Simulation summary

* CuAu-ordered Ga$_2$PAs (No. 115): SevenNet-0 (machine-learned potential) min. optical phonon freq. at Γ (imag. as negative) 97.69 1/cm
* AlCl3, sheet, -2% biaxial strain in its plane: GGA-PBEsol min. optical phonon freq. at Γ (imag. as negative) 114.3 1/cm
* TiBrCl (No. 129): SevenNet-l3i5 (machine-learned potential) min. optical phonon freq. at Γ (imag. as negative) -90.28 1/cm
* tantalum diselenide (TaSe$_2$), 2D form, +2% in-plane uniaxial strain perpendicular to the shortest lattice vector, other dimensions fixed: PET-MAD-S 1.6 (machine-learned potential) min. optical phonon freq. at Γ (imag. as negative) 122.9 1/cm
* Sr3FeWO7 (I4mm): SevenNet-l3i5 (machine-learned potential) min. optical phonon freq. at Γ (imag. as negative) 59.65 1/cm
* zirconium silicon sulfide (ZrSiS) (No. 129), (001) biaxial strain, ε$_∥$ = +2.4%, ε$_⊥$ = 0: GGA-PBE min. optical phonon freq. at Γ (imag. as negative) 117.0 1/cm
* rhombohedral potassium niobate: PET-OMAD-S (machine-learned potential) min. optical phonon freq. at Γ (imag. as negative) 174.3 1/cm
* strontium nitride bromide (Sr$_2$NBr) (No. 166): GGA-PBE min. optical phonon freq. at Γ (imag. as negative) 73.18 1/cm, one-third of the trace of the high-frequency dielectric tensor 4.985, isotropically averaged refractive index n(λ → ∞) 2.233
* Ga$_3$PAs$_2$ (No. 119): r²SCAN min. optical phonon freq. at Γ (imag. as negative) 79.63 1/cm, one-third of the trace of the high-frequency dielectric tensor 10.72, isotropically averaged refractive index n(λ → ∞) 3.275
* alpha-magnesium antimonide, under uniaxial strain of -0.8% in the [0001] direction: PET-OMat-S (machine-learned potential) min. optical phonon freq. at Γ (imag. as negative) 73.16 1/cm
* alpha-germanium telluride, under uniaxial strain of +0.5% in the [11$\bar{2}$0] direction: PET-MAD-S 1.6 (machine-learned potential) min. optical phonon freq. at Γ (imag. as negative) 109.0 1/cm
* TiNbN2 (C2/m): AM05 min. optical phonon freq. at Γ (imag. as negative) 127.1 1/cm
* α-quartz SiO2 (P3121): vdW-DF-cx min. optical phonon freq. at Γ (imag. as negative) 136.0 1/cm
* GeSi$_3$ (No. 11): GFN1-xTB (tight binding) min. optical phonon freq. at Γ (imag. as negative) 62.38 1/cm
* ZrIr6Ge3Si3 (P-6m2): PET-OMat-S (machine-learned potential) min. optical phonon freq. at Γ (imag. as negative) -129.5 1/cm
* niobium phosphide (NbP) (No. 187), +0.5% (0001) biaxial strain: GGA-PBE min. optical phonon freq. at Γ (imag. as negative) 318.5 1/cm